Relaxed structures from a DFT study of an As vacancy near the interface of HfO2 on Ga-terminated GaAs(001)

They can include metastable forms and reference structures, such as a clean host or a free molecule. Learned potentials proposed many of the starting structures, and made any amorphous part.

A periodic cell (As39Ga48H2Hf38O87, charge -1), relaxed in r2SCAN:
214
Lattice="11.3358 0 0 0 11.3358 0 0.2078 -0.655 27.7449" pbc="T T T"
Ga 3.377 10.816 0.248
Ga 8.325 0.35 0.256
Ga 5.531 8.295 0.267
Ga 11.097 3.031 0.394
Ga 5.957 2.673 0.478
Ga 2.535 5.503 0.478
Ga 0.43 8.113 0.609
Ga 8.732 5.55 0.814
As 7.229 9.744 1.543
As 4.365 1.263 1.664
As 9.974 1.348 1.762
As 4.236 6.833 1.763
As 1.711 9.739 1.823
As 1.371 4.038 1.928
As 7.229 4.112 2.002
As 10.184 6.979 2.071
Ga 5.824 11.147 3.071
Ga 0.16 11.216 3.099
Ga 2.944 2.623 3.2
Ga 8.627 8.482 3.189
Ga 5.721 5.558 3.251
Ga 2.925 8.215 3.339
Ga 8.703 2.7 3.381
Ga 0.153 5.498 3.501
As 7.194 1.226 4.588
As 1.485 1.267 4.606
As 4.309 4.121 4.624
As 7.198 7.001 4.588
As 4.392 9.757 4.552
As 10.077 9.844 4.597
As 10.13 4.041 4.891
As 1.627 6.806 4.915
Ga 2.955 11.182 5.95
Ga 8.619 -0.119 6.035
Ga 5.762 2.676 5.96
Ga 8.553 5.515 6.043
Ga 0.151 8.405 6.043
Ga 5.788 8.406 6.024
Ga 0.355 2.665 6.403
Ga 3.001 5.285 6.464
As 4.217 1.407 7.346
As 9.916 7.064 7.391
As 7.112 9.889 7.423
As 9.979 1.272 7.483
As 7.1 4.15 7.468
As 4.414 7.025 7.484
As 1.497 9.864 7.472
Ga 2.446 3.178 7.932
Ga 5.654 0.017 8.819
Ga 8.55 2.717 8.839
Ga 2.941 8.44 8.838
Ga 8.492 8.48 8.859
Ga 0.08 -0.044 8.954
Ga 5.709 5.584 8.968
Ga 11.138 5.826 9.039
As 1.628 1.553 10.022
As 4.155 4.076 10.101
As 1.529 6.944 10.243
As 7.112 1.34 10.284
As 9.964 4.158 10.3
As 7.157 7.053 10.318
As 9.913 9.84 10.281
As 4.332 9.893 10.269
Ga 2.911 0.081 11.572
Ga 0.243 2.784 11.582
Ga 5.654 2.818 11.594
Ga 11.321 8.351 11.58
Ga 2.929 5.467 11.686
Ga 8.567 5.652 11.726
Ga 5.735 8.496 11.73
Ga 8.447 -0.132 11.759
As 1.49 9.787 12.798
As 10.074 1.387 12.864
As 4.298 7.021 13.017
As 4.349 1.427 13.135
As 7.113 4.238 13.086
As 1.499 4.135 13.244
As 9.953 7.034 13.178
As 7.026 9.829 13.335
Ga 11.132 10.912 14.04
Ga 8.577 2.675 14.221
Ga 2.757 8.347 14.336
Ga 5.552 5.537 14.467
Ga 0.269 5.855 14.498
Ga 5.985 0.378 14.643
Ga 3.25 3.021 14.632
Ga 8.662 8.53 14.689
O 7.589 1.288 14.891
O 9.793 9.976 14.942
O 1.632 7.019 15.061
O 4.277 4.428 15.308
H 3.326 9.289 15.424
O 0.548 -0.113 15.712
O 9.026 3.004 16.032
O 3.115 2.053 16.163
O 5.931 6.126 16.185
O 11.085 5.469 16.27
O 8.212 7.835 16.383
O 5.808 0.872 16.457
O 10.904 8.144 16.491
O 5.488 9.143 16.851
Hf 10.467 10.201 16.939
Hf 1.648 0.936 16.999
Hf 7.818 1.476 16.997
O 0.758 2.785 17.111
Hf 1.419 7.037 17.123
O 3.313 -0.205 17.167
O 8.745 -0.175 17.196
O 3.483 7.285 17.188
Hf 10.397 3.841 17.271
Hf 4.229 5.27 17.258
Hf 6.389 7.595 17.513
O 2.197 5.154 17.615
O 1.689 9.002 17.788
Hf 4.543 1.394 17.946
Hf 9.726 7.341 17.883
Hf 3.785 9.345 17.899
O 11.366 0.3 18.175
O 4.075 3.484 18.263
O 9.258 5.323 18.31
O 6.541 1.971 18.629
O 9.158 2.345 18.56
O 5.351 6.056 18.725
O 10.293 9.171 18.74
Hf 1.984 3.56 18.839
O 2.471 1.537 18.944
O 0.209 6.951 18.856
O 7.914 7.806 18.919
O 4.907 -0.162 19.184
O 11.262 3.851 19.187
O 5.036 8.445 19.367
Hf 0.87 8.957 19.664
Hf 10.596 1.14 19.844
O 2.718 10.058 20.04
O 2.545 7.316 20.067
Hf 9.626 4.702 20.193
Hf 7.658 2.12 20.29
O 8.835 0.449 20.426
Hf 4.522 6.74 20.545
O 2.289 4.583 20.572
O 0.218 10.739 20.666
O 7.716 4.112 20.839
Hf 4.882 9.98 20.805
Hf 7.926 8.038 20.863
O 0.801 1.867 21.057
O 9.733 2.745 21.086
O 9.273 6.532 21.11
Hf 2.296 0.412 21.15
O 5.044 4.736 21.314
O 6.779 9.69 21.303
O 6.447 6.793 21.368
O 11.159 5.078 21.543
Hf 1.457 6.382 21.502
O 0.456 8.169 21.526
O 9.254 9.387 21.638
O 3.489 2.16 21.708
O 6.736 1.157 21.801
O 4.383 8.339 21.967
O 4.151 -0.089 22.153
Hf 3.401 4.044 22.23
Hf 8.082 -0.379 22.277
Hf 6.687 4.941 22.447
O 3.235 6.202 22.441
Hf 11.265 3.116 22.458
Hf 11.075 9.848 22.638
O 1.625 10.735 22.762
Hf 10.046 6.303 23.1
O 9.907 0.175 23.17
O 1.643 3.88 23.226
O 7.987 6.252 23.345
Hf 4.724 1.45 23.401
O 0.693 6.418 23.539
O 6.38 3.039 23.586
O 9.918 4.236 23.559
O 10.116 8.314 23.747
Hf 4.158 7.631 23.861
O 0.348 1.956 24.025
O 5.577 5.624 24.064
O 7.642 10.277 24.085
O 3.923 3.394 24.195
O 4.357 9.764 24.442
O 2.994 1.091 24.515
O 2.304 8.285 24.549
O 6.043 7.991 24.573
Hf 2.421 10.372 24.728
O 11.515 10.214 24.791
O 5.891 0.711 24.863
Hf 1.931 2.907 25.088
Hf 10.567 0.701 25.162
O 3.357 6.115 25.241
O 9.15 2.149 25.316
O 9.637 6.28 25.301
Hf 7.402 6.526 25.299
Hf 6.17 9.848 25.313
Hf 7.137 2.343 25.357
Hf 1.409 6.55 25.437
O 7.77 4.389 25.526
Hf 9.858 4.245 25.592
O 0.622 4.556 25.582
Hf 4.763 4.686 25.708
Hf 9.92 8.772 25.654
O 8 8.345 26.12
O 0.538 1.776 26.461
O 9.586 10.659 26.477
O 11.439 7.892 26.585
O 2.489 10.579 26.647
O 5.757 3.066 26.681
O 3.103 3.851 26.655
O 5.871 6.221 26.705
O 7.328 0.913 27.217
O 5.096 9.235 27.183
H 8.285 5.879 27.525
O 1.787 6.259 27.525
O 10.06 3.703 27.583

A periodic cell (As39Ga48H2Hf38O87, net moment 1 μB), relaxed in r2SCAN:
214
Lattice="11.3358 0 0 0 11.3358 0 0.2078 -0.655 27.7449" pbc="T T T"
Ga 3.36 10.879 0.233
Ga 8.301 0.387 0.255
Ga 5.509 8.331 0.251
Ga 11.06 3.079 0.389
Ga 5.913 2.717 0.468
Ga 2.502 5.565 0.468
Ga 0.402 8.209 0.598
Ga 8.676 5.605 0.789
As 7.185 9.803 1.546
As 4.327 1.317 1.682
As 9.944 1.4 1.767
As 4.198 6.899 1.76
As 1.66 9.881 1.819
As 1.345 4.086 1.915
As 7.152 4.179 1.984
As 10.129 7.062 2.019
Ga 5.787 11.202 3.081
Ga 0.138 0.023 3.191
Ga 2.903 2.681 3.219
Ga 8.595 8.556 3.172
Ga 8.608 2.736 3.318
Ga 5.661 5.622 3.262
Ga 2.903 8.35 3.268
Ga 0.102 5.575 3.414
As 7.155 1.277 4.609
As 7.139 7.082 4.563
As 4.335 9.848 4.579
As 10.048 9.908 4.595
As 4.259 4.162 4.668
As 1.44 1.473 4.768
As 9.983 4.166 4.75
As 1.553 6.96 4.768
Ga 2.86 -0.108 6
Ga 8.624 -0.059 6.037
Ga 5.777 2.764 5.995
Ga 8.518 5.641 6.006
Ga 0.066 8.424 6.028
Ga 5.744 8.456 6.016
Ga 2.851 5.493 6.272
Ga 0.103 3.054 6.42
As 4.384 1.271 7.362
As 10.033 6.938 7.405
As 7.217 9.811 7.415
As 10.018 1.334 7.494
As 7.186 4.149 7.467
As 4.385 7.007 7.466
As 1.505 9.797 7.478
Ga 0.244 5.165 8.349
Ga 8.606 8.356 8.828
Ga 0.066 -0.129 8.877
Ga 5.79 -0.142 8.856
Ga 8.601 2.706 8.927
Ga 5.794 5.594 8.869
Ga 2.914 8.338 8.899
Ga 3.195 2.526 9.01
As 1.444 6.72 10.057
As 10.097 4.187 10.189
As 1.544 1.315 10.252
As 7.165 1.268 10.306
As 4.374 4.167 10.3
As 7.201 7.009 10.302
As 4.36 9.804 10.273
As 9.943 9.78 10.265
Ga 11.354 8.193 11.462
Ga 0.186 2.806 11.623
Ga 2.975 -0.108 11.705
Ga 5.788 2.704 11.717
Ga 2.843 5.507 11.694
Ga 8.659 5.587 11.652
Ga 5.774 8.428 11.736
Ga 8.495 -0.206 11.78
As 1.489 9.605 12.784
As 10.118 1.306 12.884
As 4.327 6.955 13.012
As 7.211 4.208 13.095
As 9.979 6.986 13.148
As 4.368 1.354 13.175
As 1.514 4.099 13.254
As 7.055 9.769 13.34
Ga 11.185 10.814 14.038
Ga 8.624 2.603 14.232
Ga 2.794 8.267 14.36
Ga 5.587 5.477 14.467
Ga 0.276 5.824 14.508
Ga 3.263 2.984 14.644
Ga 6.009 0.304 14.681
Ga 8.697 8.475 14.688
O 7.593 1.249 14.895
O 9.812 9.934 14.935
O 1.657 6.958 15.078
O 4.309 4.377 15.305
H 3.363 9.265 15.391
O 0.588 -0.167 15.703
O 9.05 2.955 16.03
O 3.125 2.02 16.167
O 5.936 6.1 16.175
O 11.087 5.436 16.267
O 8.222 7.792 16.372
O 5.825 0.824 16.476
O 10.911 8.108 16.49
O 5.489 9.122 16.849
Hf 10.481 10.173 16.94
Hf 1.655 0.906 17.007
Hf 7.831 1.445 17.007
O 0.77 2.761 17.117
Hf 1.421 7.012 17.142
O 3.324 -0.229 17.178
O 8.755 -0.209 17.189
O 3.486 7.268 17.184
Hf 10.404 3.812 17.278
Hf 4.235 5.247 17.26
Hf 6.394 7.574 17.505
O 2.205 5.133 17.622
O 1.689 8.985 17.785
Hf 9.727 7.319 17.888
Hf 3.786 9.318 17.907
Hf 4.553 1.377 17.954
O 11.364 0.285 18.166
O 4.077 3.465 18.266
O 9.257 5.303 18.305
O 6.551 1.967 18.625
O 9.166 2.323 18.552
O 5.349 6.049 18.718
O 10.299 9.153 18.736
Hf 1.985 3.541 18.85
O 0.206 6.927 18.865
O 7.914 7.802 18.908
O 2.475 1.517 18.953
O 4.917 -0.155 19.204
O 11.261 3.836 19.189
O 5.039 8.442 19.372
Hf 0.875 8.957 19.667
Hf 10.593 1.137 19.84
O 2.719 10.056 20.037
O 2.539 7.32 20.057
Hf 9.621 4.704 20.193
Hf 7.655 2.12 20.296
O 8.831 0.449 20.427
Hf 4.517 6.741 20.545
O 2.284 4.584 20.573
O 0.218 10.74 20.657
O 7.711 4.116 20.84
Hf 4.878 9.981 20.813
Hf 7.921 8.046 20.854
Hf 2.297 0.422 21.139
O 0.797 1.873 21.053
O 9.726 2.746 21.08
O 9.264 6.537 21.105
O 5.035 4.745 21.314
O 6.773 9.689 21.318
O 6.444 6.798 21.358
O 11.152 5.082 21.54
Hf 1.446 6.385 21.495
O 0.45 8.175 21.525
O 9.25 9.394 21.634
O 3.483 2.172 21.712
O 6.736 1.162 21.805
O 4.374 8.339 21.967
O 4.144 -0.081 22.154
Hf 3.393 4.056 22.236
Hf 8.077 -0.374 22.28
Hf 6.679 4.953 22.443
O 3.222 6.21 22.438
Hf 11.257 3.122 22.453
Hf 11.068 9.86 22.633
O 1.615 10.751 22.756
Hf 10.034 6.318 23.094
O 9.903 0.194 23.161
O 1.63 3.893 23.227
O 7.975 6.267 23.346
Hf 4.707 1.46 23.403
O 0.68 6.428 23.535
O 6.36 3.053 23.581
O 9.906 4.249 23.551
O 10.108 8.328 23.745
Hf 4.143 7.645 23.86
O 0.338 1.975 24.031
O 5.56 5.643 24.06
O 7.655 10.284 24.099
O 3.904 3.414 24.205
O 4.342 9.78 24.439
O 2.981 1.113 24.514
O 2.284 8.307 24.541
O 6.029 8.008 24.569
Hf 2.407 10.393 24.716
O 11.495 10.239 24.787
O 5.887 0.721 24.862
Hf 1.915 2.933 25.09
Hf 10.55 0.722 25.157
O 3.329 6.139 25.241
O 9.13 2.168 25.311
Hf 7.12 2.367 25.35
O 9.621 6.294 25.301
Hf 7.387 6.541 25.298
Hf 6.16 9.864 25.305
Hf 1.383 6.586 25.431
O 7.752 4.408 25.526
Hf 9.847 4.262 25.581
O 0.606 4.583 25.592
Hf 9.886 8.808 25.643
Hf 4.739 4.713 25.703
O 7.974 8.363 26.132
O 0.504 1.813 26.468
O 9.563 10.691 26.484
O 11.413 7.942 26.571
O 2.469 10.623 26.636
O 5.725 3.088 26.666
O 3.08 3.892 26.667
O 5.841 6.253 26.704
O 7.308 0.961 27.238
O 5.075 9.28 27.186
H 8.213 5.927 27.509
O 1.764 6.338 27.538
O 10.016 3.749 27.591

A periodic cell (As39Ga48H2Hf38O87, net moment 1 μB), relaxed in r2SCAN:
214
Lattice="11.3358 0 0 0 11.3358 0 0.2078 -0.655 27.7449" pbc="T T T"
Ga 8.317 0.343 0.249
Ga 3.369 10.804 0.243
Ga 5.524 8.287 0.263
Ga 11.083 3.034 0.385
Ga 5.931 2.663 0.457
Ga 2.525 5.509 0.47
Ga 0.419 8.127 0.6
Ga 8.704 5.551 0.807
As 7.215 9.742 1.543
As 4.353 1.252 1.664
As 9.969 1.344 1.753
As 4.221 6.835 1.77
As 1.703 9.739 1.839
As 1.361 4.039 1.919
As 7.178 4.116 1.984
As 10.162 6.994 2.049
Ga 5.81 11.136 3.07
Ga 0.148 11.221 3.105
Ga 2.936 2.623 3.176
Ga 8.614 8.49 3.182
Ga 8.646 2.686 3.321
Ga 5.692 5.563 3.262
Ga 2.919 8.208 3.35
Ga 0.137 5.517 3.455
As 7.193 1.211 4.584
As 1.496 1.281 4.614
As 4.298 4.085 4.641
As 7.175 7.011 4.583
As 4.371 9.766 4.571
As 10.079 9.836 4.597
As 10.038 4.089 4.785
As 1.603 6.777 4.919
Ga 8.636 -0.12 6.029
Ga 5.786 2.664 5.963
Ga 8.528 5.541 6.033
Ga 0.146 8.394 6.042
Ga 5.758 8.389 6.024
Ga 2.945 11.192 5.981
Ga 0.23 2.737 6.21
Ga 2.939 5.194 6.445
As 4.297 1.357 7.372
As 9.93 7.045 7.389
As 7.139 9.854 7.413
As 10.01 1.309 7.47
As 7.117 4.146 7.464
As 4.366 6.969 7.473
As 1.505 9.844 7.474
Ga 2.821 3.135 8.347
Ga 5.719 -0.034 8.825
Ga 8.571 2.728 8.846
Ga 2.949 8.42 8.847
Ga 0.099 -0.042 8.915
Ga 5.762 5.619 8.938
Ga 8.528 8.472 8.857
Ga 11.171 5.792 9.01
As 1.624 1.543 10.044
As 4.266 4.148 10.193
As 1.527 6.939 10.241
As 7.151 1.321 10.278
As 9.978 4.163 10.301
As 7.181 7.066 10.32
As 4.355 9.875 10.261
As 9.939 9.856 10.268
Ga 2.949 0.064 11.574
Ga 0.244 2.805 11.596
Ga 5.718 2.768 11.631
Ga 11.332 8.359 11.577
Ga 2.909 5.501 11.719
Ga 8.583 5.655 11.728
Ga 5.751 8.495 11.74
Ga 8.475 -0.138 11.771
As 1.51 9.787 12.789
As 10.099 1.382 12.87
As 4.317 7.022 13.026
As 4.361 1.417 13.139
As 7.137 4.237 13.09
As 1.507 4.139 13.249
As 9.963 7.044 13.171
As 7.046 9.828 13.337
Ga 11.157 10.907 14.047
Ga 8.596 2.666 14.226
Ga 2.772 8.35 14.346
Ga 5.564 5.53 14.475
Ga 0.273 5.868 14.5
Ga 3.257 3.02 14.635
Ga 5.996 0.364 14.659
Ga 8.677 8.53 14.701
O 7.594 1.288 14.884
O 9.809 9.977 14.934
O 1.638 7.029 15.055
O 4.283 4.425 15.302
H 3.346 9.309 15.411
O 0.57 -0.125 15.714
O 9.038 3 16.026
O 3.122 2.039 16.149
O 5.937 6.123 16.186
O 11.097 5.463 16.261
O 8.214 7.834 16.382
O 5.82 0.863 16.462
O 10.902 8.137 16.488
O 5.487 9.144 16.854
Hf 10.479 10.198 16.943
Hf 1.659 0.933 17.006
Hf 7.831 1.475 17
O 0.77 2.784 17.11
Hf 1.42 7.035 17.126
O 3.326 -0.207 17.175
O 8.755 -0.178 17.186
O 3.484 7.289 17.18
Hf 10.407 3.838 17.273
Hf 4.232 5.27 17.261
Hf 6.389 7.598 17.517
O 2.203 5.156 17.618
O 1.688 9.003 17.784
Hf 9.726 7.342 17.889
Hf 3.784 9.34 17.908
Hf 4.555 1.392 17.956
O 11.373 0.299 18.173
O 4.079 3.482 18.257
O 9.265 5.322 18.305
O 6.552 1.975 18.625
O 9.169 2.342 18.552
O 5.349 6.06 18.724
O 10.298 9.171 18.74
Hf 1.988 3.559 18.842
O 2.479 1.538 18.945
O 0.211 6.949 18.853
O 7.915 7.81 18.917
O 4.916 -0.147 19.204
O 11.267 3.853 19.185
O 5.039 8.448 19.371
Hf 0.875 8.957 19.667
Hf 10.598 1.137 19.843
O 2.722 10.058 20.036
O 2.544 7.318 20.065
Hf 9.627 4.703 20.19
Hf 7.66 2.119 20.293
O 8.836 0.448 20.424
Hf 4.521 6.742 20.549
O 2.289 4.583 20.574
O 0.223 10.738 20.666
O 7.717 4.113 20.838
Hf 4.885 9.982 20.812
Hf 7.927 8.04 20.864
O 0.802 1.868 21.056
O 9.734 2.745 21.08
O 9.272 6.532 21.108
Hf 2.296 0.411 21.152
O 5.04 4.738 21.312
O 6.779 9.688 21.312
O 6.447 6.794 21.367
O 11.158 5.078 21.543
Hf 1.456 6.381 21.502
O 0.455 8.168 21.526
O 9.256 9.389 21.635
O 3.487 2.159 21.713
O 6.739 1.158 21.802
O 4.382 8.338 21.971
O 4.148 -0.092 22.162
Hf 3.4 4.044 22.231
Hf 8.083 -0.378 22.277
Hf 6.685 4.944 22.441
O 3.233 6.203 22.442
Hf 11.264 3.115 22.456
Hf 11.074 9.846 22.637
O 1.624 10.735 22.765
Hf 10.042 6.303 23.097
O 9.908 0.178 23.167
O 1.64 3.881 23.228
O 7.985 6.251 23.346
Hf 4.715 1.447 23.406
O 0.689 6.416 23.54
O 6.374 3.042 23.584
O 9.915 4.235 23.559
O 10.111 8.312 23.744
Hf 4.156 7.632 23.862
O 0.346 1.957 24.026
O 5.574 5.626 24.063
O 7.649 10.273 24.088
O 3.917 3.394 24.199
O 2.99 1.09 24.526
O 2.3 8.285 24.547
O 4.354 9.764 24.453
O 6.042 7.991 24.573
Hf 2.417 10.37 24.73
O 11.507 10.212 24.79
O 5.895 0.708 24.86
Hf 1.926 2.908 25.088
Hf 10.561 0.699 25.155
O 3.351 6.114 25.243
O 9.146 2.149 25.317
Hf 7.135 2.346 25.345
O 9.63 6.281 25.306
Hf 7.397 6.525 25.298
Hf 6.175 9.847 25.311
Hf 1.405 6.554 25.432
O 7.764 4.39 25.53
Hf 9.856 4.246 25.589
O 0.616 4.557 25.59
Hf 9.911 8.772 25.648
Hf 4.758 4.684 25.702
O 7.99 8.346 26.128
O 0.529 1.778 26.462
O 9.58 10.659 26.477
O 11.435 7.899 26.581
O 5.745 3.057 26.669
O 3.099 3.853 26.66
O 5.862 6.22 26.71
O 2.47 10.566 26.656
O 7.317 0.904 27.222
O 5.089 9.229 27.191
H 8.255 5.889 27.532
O 1.782 6.271 27.53
O 10.039 3.705 27.591

A periodic cell (As39Ga48H2Hf38O87, charge +1), relaxed in r2SCAN:
214
Lattice="11.3358 0 0 0 11.3358 0 0.2078 -0.655 27.7449" pbc="T T T"
Ga 8.284 0.354 0.237
Ga 5.495 8.308 0.245
Ga 3.345 10.852 0.216
Ga 5.89 2.681 0.446
Ga 11.035 3.064 0.371
Ga 2.504 5.54 0.458
Ga 0.375 8.15 0.58
Ga 8.63 5.574 0.796
As 7.168 9.773 1.544
As 4.316 1.288 1.676
As 9.919 1.378 1.745
As 4.193 6.867 1.771
As 1.655 9.797 1.786
As 1.33 4.064 1.899
As 7.082 4.156 1.994
As 10.099 7.026 2.019
Ga 0.088 11.23 3.057
Ga 5.775 11.173 3.072
Ga 2.921 2.702 3.177
Ga 8.556 8.511 3.17
Ga 8.548 2.704 3.274
Ga 5.594 5.582 3.326
Ga 2.898 8.305 3.28
Ga 0.126 5.573 3.387
As 1.514 1.256 4.574
As 7.114 1.272 4.609
As 7.138 7.022 4.592
As 4.345 9.8 4.578
As 10.007 9.891 4.57
As 9.947 4.175 4.689
As 4.132 4.168 4.772
As 1.528 6.945 4.796
Ga 11.168 2.458 5.808
Ga 8.553 -0.112 6.017
Ga 5.733 2.765 5.994
Ga 5.709 8.379 6.026
Ga 11.376 8.44 6.003
Ga 2.899 11.156 6.03
Ga 8.527 5.619 6.075
Ga 2.589 5.448 6.467
As 4.371 1.275 7.374
As 10.047 6.975 7.423
As 7.173 9.776 7.424
As 9.979 1.269 7.511
As 7.158 4.145 7.474
As 4.311 6.952 7.488
As 1.504 9.774 7.482
Ga 0.451 5.498 8.477
Ga 8.61 8.383 8.844
Ga 0.112 -0.14 8.895
Ga 5.817 -0.101 8.863
Ga 8.644 2.788 8.912
Ga 5.784 5.609 8.89
Ga 2.972 8.4 8.935
Ga 3.205 2.555 9.025
As 10.214 4.251 10.116
As 1.524 6.888 10.212
As 1.56 1.336 10.255
As 7.215 1.32 10.286
As 4.382 4.187 10.323
As 7.213 7.024 10.3
As 9.947 9.816 10.274
As 4.409 9.855 10.295
Ga 11.359 8.295 11.547
Ga 0.215 2.842 11.62
Ga 8.719 5.615 11.621
Ga 3.005 -0.068 11.72
Ga 5.827 2.735 11.719
Ga 8.509 -0.159 11.788
Ga 2.889 5.537 11.758
Ga 5.805 8.452 11.753
As 1.523 9.679 12.832
As 10.131 1.356 12.88
As 4.367 6.994 13.048
As 7.257 4.244 13.075
As 4.403 1.389 13.17
As 9.992 7.016 13.156
As 1.531 4.123 13.266
As 7.081 9.804 13.341
Ga 11.194 10.873 14.052
Ga 8.637 2.635 14.24
Ga 2.819 8.297 14.392
Ga 5.63 5.498 14.477
Ga 0.291 5.854 14.516
Ga 3.288 3.005 14.648
Ga 6.026 0.328 14.684
Ga 8.711 8.505 14.701
O 7.608 1.276 14.891
O 9.83 9.961 14.928
O 1.674 6.985 15.078
O 4.343 4.394 15.294
H 3.385 9.3 15.418
O 0.588 -0.132 15.716
O 9.06 2.978 16.034
O 3.137 2.037 16.161
O 5.97 6.103 16.188
O 11.102 5.455 16.267
O 8.234 7.816 16.374
O 5.838 0.842 16.474
O 10.924 8.126 16.487
O 5.506 9.136 16.844
Hf 10.492 10.191 16.945
Hf 1.666 0.929 17.015
Hf 7.843 1.464 17.011
O 0.785 2.782 17.117
Hf 1.44 7.026 17.148
O 3.333 -0.21 17.169
O 8.766 -0.192 17.185
O 3.507 7.279 17.175
Hf 10.417 3.83 17.282
Hf 4.253 5.256 17.26
Hf 6.404 7.588 17.513
O 2.222 5.147 17.622
O 1.708 8.996 17.788
Hf 9.741 7.334 17.887
Hf 3.805 9.34 17.9
Hf 4.564 1.385 17.957
O 11.377 0.298 18.174
O 4.089 3.475 18.264
O 9.269 5.318 18.303
O 6.556 1.968 18.629
O 9.172 2.337 18.554
O 5.359 6.055 18.721
O 10.311 9.166 18.735
Hf 1.996 3.555 18.849
O 0.218 6.94 18.863
O 7.926 7.812 18.908
O 2.488 1.531 18.954
O 4.921 -0.166 19.189
O 11.269 3.848 19.191
O 5.045 8.446 19.369
Hf 0.886 8.965 19.668
Hf 10.593 1.14 19.844
O 2.723 10.065 20.044
O 2.543 7.323 20.057
Hf 9.622 4.705 20.19
Hf 7.656 2.123 20.301
O 8.83 0.452 20.427
Hf 4.517 6.745 20.542
O 2.282 4.588 20.576
O 0.221 10.744 20.664
O 7.711 4.12 20.838
Hf 4.876 9.982 20.812
Hf 7.922 8.049 20.854
Hf 2.292 0.423 21.148
O 0.796 1.876 21.057
O 9.725 2.748 21.081
O 9.264 6.537 21.107
O 5.029 4.748 21.31
O 6.771 9.689 21.319
O 6.444 6.799 21.358
O 11.149 5.081 21.544
Hf 1.445 6.388 21.491
O 0.455 8.178 21.524
O 9.25 9.397 21.629
O 3.481 2.172 21.716
O 6.732 1.163 21.807
O 4.374 8.339 21.967
O 4.142 -0.082 22.155
Hf 3.39 4.058 22.237
Hf 8.073 -0.374 22.276
Hf 6.677 4.958 22.432
O 3.216 6.212 22.441
Hf 11.254 3.121 22.454
Hf 11.065 9.853 22.631
O 1.612 10.748 22.764
Hf 10.028 6.31 23.091
O 9.898 0.191 23.161
O 1.627 3.889 23.234
O 7.971 6.263 23.347
Hf 4.704 1.457 23.399
O 0.674 6.423 23.536
O 6.357 3.055 23.579
O 9.899 4.244 23.556
O 10.097 8.317 23.738
Hf 4.141 7.641 23.858
O 0.333 1.967 24.031
O 5.558 5.64 24.058
O 7.654 10.276 24.096
O 3.902 3.406 24.204
O 4.338 9.777 24.446
O 2.977 1.106 24.519
O 2.284 8.298 24.547
O 6.026 8.004 24.57
Hf 2.402 10.385 24.715
O 11.486 10.223 24.787
O 5.887 0.716 24.856
Hf 10.54 0.709 25.145
Hf 1.912 2.918 25.086
O 3.328 6.124 25.241
O 9.124 2.16 25.316
Hf 7.117 2.363 25.336
O 9.607 6.291 25.311
Hf 7.378 6.536 25.293
Hf 6.162 9.861 25.301
Hf 1.384 6.571 25.421
O 7.742 4.404 25.534
Hf 9.84 4.257 25.581
O 0.594 4.57 25.599
Hf 9.88 8.789 25.636
Hf 4.738 4.698 25.692
O 7.964 8.359 26.138
O 0.494 1.8 26.468
O 9.558 10.673 26.481
O 11.408 7.919 26.566
O 2.443 10.617 26.641
O 5.721 3.069 26.663
O 3.082 3.871 26.666
O 5.831 6.242 26.706
O 7.289 0.925 27.235
O 5.059 9.259 27.193
H 8.172 5.917 27.539
O 1.755 6.301 27.534
O 9.98 3.73 27.602
